r2SCAN on HSE06 geometries predicts that the Hᵢ–Hᵢ pair in α-quartz silicon(IV) oxide in #154 (charge -1, spin 1/2, about C2 symmetry, nucleus: H with 1 H at 1.39 Å and 1 Si at 1.63 Å, part of the defect and with the most spin, mean of 2 alike) (remark: this charge is never the stable one) has a ¹H Fermi contact coupling of 691 MHz, a ¹H dipolar hyperfine coupling T (A∥ = a_iso + 2T) of 6.88 MHz and a site spin magnetisation (Voronoi-cell integration) of 0.399 electrons.